First-principles data

MgGa2SeS2Te (P1) by rMS-RPBEl -> CBM effective mass 0.25 m_0
SrAcAlO4 (I4mm) by r²SCAN -> CBM effective mass 0.54 m_0